formula; symmetry; case; method; remark; result
zinc-blende InP; F-43m; As on In's site, charge +1, spin 1/2, about Td symmetry, nucleus: In with 4 P at 2.55 to 2.56 Å, 6.47 Å from the atom with the most spin, mean of 12 alike; PBEsol on HSE06 geometries; -; net spin within the atom's Voronoi cell 0.000 electrons
Si3H8* → SiH3SiH2* + SiH3* on the (100) face of CoSi, Co/Si-terminated, with 3.4 CH2CHCH2 nm⁻² preadsorbed; -; 1.17 nm² surface supercell; optB88-vdW//rev-vdW-DF2; "the same calculation in rev-vdW-DF2 missed its lab check on clean surfaces' barriers; the layer rearranges into a higher form than its reference, and a lower one may exist; the barrier may be far too high, as the path may not begin at the reactant's lowest pose; a lower path, on which other bonds change too, may exist"; reverse activation energy relative to the separately adsorbed products 2.96 eV
amorphous In-Ga oxide (In:Ga = 1:2); -; "O atom (bonded to 1 In and 3 Ga; 2.69 Å from the defect) at an O vacancy holding one H (charge +1; as H on metal; the missing O was bonded to 3 Ga; nearest metals Ga at 1.9 Å, Ga at 2.3 Å, Ga at 2.7 Å, Ga at 2.9 Å and Ga at 2.9 Å)"; r²SCAN; "such values missed their lab check; a learned potential made the glass"; "NQCC C_Q for ¹⁷O 3.60 MHz; EFG asymmetry parameter η 0.43"
otherwise clean (110)-oriented InAs surface; -; "reaction Ga(CH3)2* → GaCH3* + CH3* (decomposition of an adsorbed fragment; the group's CH3 moves to a surface In atom that is bonded to its site, and its Ga atom bonds to a surface As atom that is two bonds from its site) at two bonded surface atoms (In-CH3 and As-Ga(CH3)2), surface cell area 1.57 nm²"; rev-vdW-DF2//r²SCAN+rVV10; not checked against measurements; "energy of reaction 0.52 eV; ΔEr to the product at the lowest-energy site found 0.20 eV"